First-principles data

[RPBE//rev-vdW-DF2] SiH3CH3* → SiH2CH3* + H* on CoSi2(111), Si-terminated, 3.6 CO nm⁻² precoverage, simulation cell of 1.12 nm² in the surface plane: reverse reaction barrier with respect to separately adsorbed products = 0.90 eV, coverage-induced shift of the transition-state energy from its clean-surface value, both relative to the gas phase = 0.21 eV
[ωB97M-V//ωB97X-D3(BJ)] gaseous Co((CH3)3CNH)(tmeda)Cl, tmeda: tetramethylethylenediamine: ground-state multiplicity = 4
[r2SCAN ΔSCF on r2SCAN+rVV10 geometries] AlN(0001), with three F for every four top Al atoms, C atom (bonded to O, and to Al of the surface) of intact adsorbed CO, coverage 1.00 per nm² (remark: not checked against measurements; the slab has an unscreened polarization field; a bond of the surface opens; less sure, as electrons probably drifted into a level that the hole pulls down): C 1s core-level shift (CLS) from the line of C bound to O in gas-phase CO = -0.99 eV, final-state effect on the C 1s core-electron binding energy shift from C bonded to O in gaseous CO = -3.01 eV
[PBEsol] α-cristobalite SiO2(101) with 4.9 single silanols per nm², band of the O-H stretch of OH bonded to Hf (the lower in wavenumber of 2 such; one mode per cell) at the reacting site after the step Hf-O-H* + SiH(NMe2)3 → Hf-O-SiH(NMe2)2* + HNMe2 (earlier: HfCl4 binds at O-H and loses Cl as HCl, then H2O replaces the grafted group's Cl with OH, releasing HCl (three times)), 1.6 nm² cell (remark: such values missed their lab check in r2SCAN+rVV10; the product may have lower forms): harmonic wavenumber = 3716 cm⁻¹
[r2SCAN+rVV10] hydroxyl-terminated hexagonal La2O3(0001) with a surface OH density of 10.0 nm⁻², band of the bend of OH bonded to Hf and two La (the higher in wavenumber of 2 such; one mode per cell) at the reacting site after the step O-H* + O-HfCl3* → (O)2HfCl2* + HCl (earlier: HfCl4 binds at O-H and loses Cl as HCl), lateral cell size 1.2 nm² (remark: not checked against measurements; one of several forms of this termination; the product may have lower forms): IR intensity per cell with the field normal to the surface = 55 km/mol
[HSE06 + one-dimensional multiphonon theory] β-silicon nitride (space group P63/m), vacancy–C defect pair (V_N–C_N), at N sites with 3 Si neighbors (average 1.73 Å) and 3 Si neighbors (average 1.74 Å), spin moment 0 μB in the +2 charge state and 1 μB in the +1 charge state, with the +1 charge state in a metastable structure (remark: one charge is never the lowest (negative U); such values missed their lab check badly, and real capture can be far faster): direct nonradiative multiphonon hole capture cross section at T = 300 K, initial charge state +1 = 4.9e-18 cm², direct nonradiative multiphonon hole capture cross section at T = 150 K, initial charge state +1 = 4e-19 cm², direct nonradiative multiphonon hole capture cross section at T = 450 K, initial charge state +1 = 1.5e-17 cm², nonradiative hole capture coefficient at 300 K, direct multiphonon emission, for a centre initially in charge state +1 = 5.7e-11 cm³/s, Ea(σp) near 300 K, q = +1 before capture = 0.08 eV
[r²SCAN] amorphous mixed oxide of indium, gallium and zinc in the atomic proportions 3:1:1, O atom (neighbours Ga at 1.89 Å (which has 4 O), Zn at 2.03 Å (4 O), In at 2.23 Å (5 O), In at 2.39 Å (6 O)), quenched, defect-free, sample ID 5 (remark: not checked against measurements; a learned potential made the glass): initial-state O 1s core-level binding energy shift relative to the O average in the defect-free film = 0.20 eV
[r²SCAN] amorphous mixed oxide of indium, gallium and zinc in the atomic proportions 2:1:1, O atom (bonded to 3 In and 1 Zn; 3.07 Å from the defect) at an O vacancy holding two H (charge 0; as two H on metals; the missing O was bonded to 3 In; nearest metals In at 1.9 Å, In at 2.1 Å, In at 2.3 Å, In at 3.1 Å and Ga at 3.4 Å) (remark: not checked against measurements; a learned potential made the glass; with the core hole its sign may differ): initial-state O 1s core-level binding energy shift relative to the O average in the defect-free film = -0.36 eV, initial-state O 1s core-level shift (CLS) from the same atom's binding energy in the pristine structure = -0.19 eV
[r2SCAN+rVV10] otherwise hydrogen-terminated Si(111) surface, reaction I* + H* → HI(g) (recombinative desorption) at two neighbouring top atoms (Si-I and Ge-H), 1.15 nm² slab cell (remark: this method missed its lab check on barriers; no saddle was found): forward activation energy = 3.05 eV
[r²SCAN] amorphous mixed oxide of indium, gallium and zinc in the atomic proportions 2:1:2, Ga atom (bonded to 4 O at 1.82 to 1.88 Å) (the higher in coupling of 2 such), quenched, defect-free, sample ID 5 (remark: such values missed their lab check; a learned potential made the glass): C_Q(⁷¹Ga) = 19.1 MHz, quadrupolar asymmetry = 0.52
[PBE0-D3(BJ) on r2SCAN+rVV10 geometries] non-crystalline Hf2Si2O5N2, reaction Si-N + H2 → Si-H + H-N of one molecule with one Si-N bond, lowest located in a site search for this bond type (remark: the same calculation in r2SCAN+rVV10 missed its lab check on reaction energies; a learned potential made the glass; the search is unsure in glasses with a metal): product-state energy with the free molecule plus empty glass as the zero of energy (negative = more stable) = -1.36 eV
[rev-vdW-DF2] gaseous Sc(acac)3, from the crystal with space group Pbca, 8 formula units per primitive cell, hypothetical packing copied from the V analogue: lowest harmonic vibrational frequency = 13 cm⁻¹